DFT results

Ti<sub>3</sub>Co<sub>3</sub>SiGe<sub>2</sub> (P-62m, #189), P-62m ordering, 67% unlike pairs | MACE-MPA-0 (machine-learned potential) | total-energy difference E − E(ordered P-6): -11.83 meV/atom